Calculated properties

A surface Si atom (bonded to 3 N, and to N of the adsorbate; 1.3 Å below the adsorbate-free surface's top heavy atom) beside intact adsorbed Mo(NMe2)4 on a-Si3N4 with 4.3 NH2/nm² and 4.3 NH/nm² (adsorption density 0.86 nm⁻²) was studied in r²SCAN ΔSCF on r²SCAN+rVV10 geometries (remark: its lab check passed, but had no case like this; one small patch, and a learned potential made the glass; the surface is metastable, as it has a lower form; partly dissociated, with a bond stretched by over 18%; a bond of the surface opens), where its core-level Si 2p3/2 binding energy (from the vacuum level of the adsorbate-free surface, calibrated to one measured line) equals 106.00 eV, its core-level Si 2p3/2 binding-energy shift (relative to the substrate's own line) equals 0.77 eV, its initial-state part of the Si 2p3/2 shift (relative to the substrate's own line) equals 0.74 eV and its final-state (screening) part of the Si 2p3/2 shift (relative to the substrate's own line) equals 0.03 eV. a 5-layer stack of MoS2 in AbA CaC AbA BaB AbA stacking (registry given bottom first, anions in caps) was studied in rev-vdW-DF2 (remark: not checked against measurements), where its valence band maximum relative to the vacuum above equals -5.553 eV and its conduction band minimum relative to the vacuum above equals -4.609 eV. the gas-phase reaction Rh(MeCp)(chd) → Rh(chd) + MeCp (chd: 1,3-cyclohexadiene) was studied in a collision-limit estimate on r²SCAN-D4//PBE0-D3(BJ) with Lindemann falloff (remark: not checked against measurements; a structure keeps a stray imaginary mode), where its log10 of an upper bound on the rate constant in s⁻¹ (300 °C, in 100 Pa of N2) equals -18.4. self-trapped holes (a peroxide at charge +2) in amorphous In2O3 (on atoms within a few Å of an O site at the top of the valence band, originally bonded to In at 2.09 Å, In at 2.15 Å, In at 2.25 Å) was studied in HISS (remark: a learned potential made the glass; not checked against measurements, and a related check on crystals missed; a single hole may be bound too weakly; one site in one model; includes a lasting rearrangement of the glass), where its effective correlation energy U equals -0.61 eV. CH2 adsorbed at the bare (100) facet of TiN (not dissociated, surface concentration 0.86E14 cm-2) was studied in rev-vdW-DF2, where its shortest bond from adsorbate C to surface Ti equals 2.17 Å. lone silver atom on a free-standing one-layer 1T-ZrS2 membrane with two S vacancies, one in each face and as near each other as possible (transition state for permeation through the layer) was studied in r²SCAN+rVV10, where its deformation energy of the sheet equals 0.47 eV. a lone copper atom adsorbed on the (331) plane of its own fcc crystal (Cu) (without surface reconstruction) was studied in RPBE + transition-state theory with r²SCAN vibrations (remark: the same calculation in r2SCAN missed its lab check), where its log10 of the defect's own diffusion coefficient in cm²/s at 300 °C (along [-110]) equals -5.3, its log10 of the surface mass-transport diffusivity δD in cm³/s at 100 °C (along [-110]) equals -18.3, its log10 of the surface mass-transport diffusivity δD in cm³/s at 300 °C (along [-110]) equals -15.5 and its log10 of the surface mass-transport diffusivity δD in cm³/s at 400 °C (along [-110]) equals -14.8. Within rev-vdW-DF2//r²SCAN+rVV10, the ligand transfer F* + SiCl3(CH3) → Cl* + SiFCl2(CH3), which hands Cl to a top Al atom (originally bonded to 2 O and 2 F) on am-Al2O3 with 7.2 F per nm² of surface (1.11 nm² surface cell) (remark: r2SCAN+rVV10 missed its lab check on barriers; one patch of a glass that a learned potential made; the barrier may be largely the molecule's release from another site; the surface is metastable, as it has a lower form) is found to have an activation barrier (from the adsorbed state) of 0.68 eV, a transition-state energy (relative to the separated reactants) of 0.07 eV, a reverse barrier (from the adsorbed products) of 0.69 eV and an overall barrier (largest rise from any state to a later one, desorption included) of 0.68 eV. Within PBEsol on r²SCAN+rVV10 geometries, perovskite SrTiO3 with 1 Sc and 1 Nb both substituting for Ti per 4 formula units (lowest-energy configuration found, zero stress, space group P1, pseudocubic axes with a ≤ b ≤ c) (remark: not checked against measurements) is found to have a mean Born effective charge of Sc along a of 4.96 e, a mean Born effective charge of Sc along b of 4.95 e, a mean Born effective charge of Sc along c of 5.23 e, a mean Born effective charge of Nb along a of 7.10 e, a mean Born effective charge of Nb along b of 7.09 e and a mean Born effective charge of Nb along c of 8.00 e. Within r²SCAN molecular dynamics, the recoil ejection of Br from the surface of Si(100)-(2×1), with one Br on each dimer atom (kick along the outward normal to the Br atom, which has 1 Br-Si bond to the surface and is outermost, 1.18 nm² cell at 0 K, one trajectory after a recoil of 4.879 eV) is found to have a gain in potential energy (at 16.14 fs) of 0.80 eV, a gain in potential energy (at 34.81 fs) of 1.81 eV, a gain in potential energy (at 53.45 fs) of 2.69 eV, a gain in potential energy (at 81.28 fs) of 3.60 eV and a gain in potential energy (at 121.02 fs) of 3.85 eV. Within HISS, a •C≡Si_3 centre near the polar-face 4H-SiC/SiO2 interface (0.8 Å into the 4H-SiC from interface 2, the C face, (000-1), of 4H-SiC against SiO2, total charge 0, reaction: C• + NH3 → C-NH2 + H) (remark: one path at one site in one model; not checked against measurements) is found to have an energy of the initial state relative to the neutral dangling bond alone and NH3 in the gas of -0.61 eV, an energy of the transition state relative to the neutral dangling bond alone and NH3 in the gas of 3.08 eV and an energy of the final state relative to the neutral dangling bond alone and NH3 in the gas of 1.80 eV. SiCl on Rh(211) was studied in rev-vdW-DF2, where its shortest bond from adsorbate Si to surface Rh equals 2.37 Å and its Si-Cl bond length within the adsorbate equals 2.08 Å. Co in an interstitial position in beta-MoSi2 was studied in r²SCAN with HSE06 band edges + a hydrogenic model with r²SCAN's band mass (remark: an unsure finite-size correction; a lower state may be missing; less sure for a partly filled d or f shell; this method missed its lab check), where its transition level above valence band (0/-1) equals 0.00 eV and its transition level below conduction band (0/-1) equals 0.54 eV. Within r²SCAN + Boltzmann transport, Ta (space group Im-3m) (remark: the mean free path is too short for Boltzmann transport to be reliable) is found to have an electron mean free path at 295 K, as ρλ over the phonon-limited resistivity of 3.11 nm and a current-weighted electron mean free path at 295 K of 3.47 nm. Within rev-vdW-DF2, an ordered monolayer of the sulfonic acid C6H6O3S (R-SO3H → RSO3* + H*, R = phenyl, H* on a surface anion) on bare (111)-oriented Cu2O surface (surface density 4.84 molecules per nm², 3 in each cell) (remark: this kind of calculation missed its lab check; a non-stoichiometric surface may be more stable; not every molecule is bonded to the surface; protons moved, so the layer isn't quite the equation's product; includes a rearrangement of the surface) is found to have a monolayer thickness (from the uncoated surface's top atom to the molecules', not counting H) of 6.8 Å. Pb substituting for Al in wurtzite AlN (space group P63mc) was studied in DD-RSH-CAM (remark: this method missed its lab check), where its highest stable charge equals 1 e and its lowest stable charge equals -1 e. Within HSE06 on r²SCAN geometries, an O atom (bonded to 3 In; 3.82 Å from the defect) at an O vacancy holding two H (charge 0; as two H on metals; the missing O was bonded to 2 In, 1 Ga and 1 Zn; nearest metals Ga at 1.8 Å, In at 2.2 Å, In at 2.3 Å, Zn at 2.3 Å and In at 3.6 Å) in a-InGaZnO4 model prepared by cooling at 270 K/ps (remark: such values missed their lab check; a learned potential made the glass; the sign means little, as η is near 1) is found to have a quadrupole coupling C_Q of ¹⁷O of -4.21 MHz. The reaction Si2H6(g) → Si2H5* + H* (dissociative adsorption) at the two atoms of one dimer (bare Ge and bare Ge) on otherwise H-covered Si(001)-2×1 (2.36 nm² cell) was studied in ωB97M-V//r²SCAN+rVV10 (remark: not checked against measurements), where its adsorption energy before reaction (negative if bound) equals -0.54 eV and its reaction energy (from the separated reactants to the product) equals -2.02 eV. the dissociation step *Al(C2H5)2Br → *Al(C2H5)Br + *C2H5 on the (111) facet of Al3Sc terminated by both Al and Sc was studied in rev-vdW-DF2 (remark: this method missed its lab check), where its activation barrier from the adsorbed reactant equals 0.51 eV and its energy of the transition state relative to the gas-phase reactant equals -1.23 eV. the reaction Zr(N(CH3)2)2* + H* → Zr(N(CH3)2)* + HN(CH3)2* on Si-terminated ZrSi2(021) (axes c < a < b) was studied in harmonic transition-state theory on RPBE//rev-vdW-DF2 (remark: the saddle is only one stage's, and another may be higher; DFT didn't follow the whole path), where its log10 of the forward rate constant in s⁻¹ (200 °C, per site at unit coverages) equals 2.6, its log10 of the forward rate constant in s⁻¹ (300 °C, per site at unit coverages) equals 4.5, its log10 of the forward rate constant in s⁻¹ (400 °C, per site at unit coverages) equals 5.9 and its log10 of the backward rate constant in s⁻¹ (300 °C, per site at unit coverages) equals 6.6. Within PBEsol, a free-standing 1.13 nm thick (111) film of Pt (space group Fm-3m) (5 atomic layers, 300 K, current along [1-21]) (remark: not checked against measurements) is found to have a ballistic conductance per width of 27.4 G₀/nm, a ballistic conductance per cross-sectional area of 1.88 ×10¹⁵ S/m², a ratio to the bulk's ballistic conductance per area of 0.867 and a ratio to the bulk's conductivity (at the same constant relaxation time) of 0.699. polar orthorhombic (Pca21) ZrO2 with N on 1.56% of the anion sites and F on 1.56% of the anion sites (stress-free, Zr32O62NF cell) was studied in HSE06 (remark: not checked against measurements), where its mean optical permittivity equals 4.70. Within r2SCAN, an O atom (bonded to 2 Ga and 1 Zn; 3.97 Å from the defect) at interstitial H (charge +1; as a hydroxyl; nearest metals Zn at 2.4 Å, Zn at 2.5 Å, Zn at 2.6 Å, Zn at 2.8 Å and Zn at 2.9 Å) in non-crystalline In–Ga–Zn oxide with [In]:[Ga]:[Zn] = 1:3:6 (remark: not checked against measurements; a learned potential made the glass; includes a lasting rearrangement of the glass; without the cell's charged background, about 0.2 eV higher per unit of positive charge; with the core hole its sign may differ) is found to have an initial-state O 1s binding-energy shift (relative to its element's mean in the defect-free film) of 0.29 eV and an initial-state O 1s binding-energy shift (relative to the same atom without the defect) of -0.07 eV. AlN:In (33.3 cat%), layered hexagonal structure with the layers fixed flat (εxx = εyy = 0% referred to the wurtzite phase's (0001) plane, one SQS realization, Al32In16N48) was studied in LDA (remark: not checked against measurements), where its energy relative to the wurtzite film equals 513.2 meV per formula unit. the gas-phase reaction e + PH → H⁺ + P + 2e was studied in B2GP-PLYP-D3(BJ)//ωB97X-D3(BJ) (remark: not checked against measurements), where its thermochemical threshold energy at 0 K equals 16.56 eV. Within PBE0-D3(BJ)//ωB97X-D3(BJ), the gas-phase ion-pair formation e⁻ + SiMe(OH)3 → Si(OH)3⁺ + CH3⁻ + e⁻ (remark: not checked against measurements) is found to have a thermochemical threshold energy at 0 K of 10.87 eV. gaseous MoCl3⁻ (anion of: molybdenum trichloride) was studied in ωB97M-V//ωB97X-D3(BJ), where its ground-state spin multiplicity equals 5. Within HSE06 on r²SCAN+rVV10 geometries, ZrO2 (Pca2₁) doped with Ce at 6.25% of the cation sublattice (-1% biaxially strained (111) film, disorder represented by a single Zr30Ce2O64 SQS, concerted polarization flip, polar and spacer layers exchanging roles) (remark: not checked against measurements) is found to have a switching barrier of 28.3 meV per formula unit. a shorted capacitor of wurtzite Al0.67Sc0.33N (0001) between Pt(111) electrodes (8 cation planes thick, ordered alloy with zigzag chains of the rarer cation, at -2% biaxial strain, fcc Pt strained to fit the film, abrupt single-domain model, planes counted from the interface that the polarization points away from) was studied in r²SCAN+rVV10 (remark: not checked against measurements), where its mean cation Bader charge in cation plane 7 equals 2.22 e and its mean cation Bader charge in cation plane 8 equals 2.18 e. An O atom (bonded to 4 In; 3.01 Å from the defect) at an O vacancy (charge 0; the missing O was bonded to 2 In and 1 Zn; nearest metals In at 1.6 Å, In at 2.3 Å, Ga at 2.8 Å, Zn at 2.9 Å and Ga at 3.4 Å) in non-crystalline In–Ga–Zn oxide with [In]:[Ga]:[Zn] = 3:2:1 was studied in r2SCAN (remark: not checked against measurements; a learned potential made the glass; with the core hole its sign may differ), where its initial-state O 1s binding-energy shift (relative to its element's mean in the defect-free film) equals 0.19 eV and its initial-state O 1s binding-energy shift (relative to the same atom without the defect) equals -0.34 eV. gaseous AlF(NH2)2⁺ (doublet, cation of: diamidofluoroaluminium) was studied in ωB97X-D3(BJ), where its lowest Hirshfeld spin population on one amido ligand equals 0.07 and its highest Hirshfeld spin population on one amido ligand equals 0.90. CH3CN on Ir(111) was studied in rev-vdW-DF2, where its shortest bond from adsorbate C to surface Ir equals 2.04 Å, its shortest bond from adsorbate N to surface Ir equals 2.01 Å, its C-H bond length within the adsorbate equals 1.10 Å, its C-C bond length within the adsorbate equals 1.50 Å and its C-N bond length within the adsorbate equals 1.34 Å.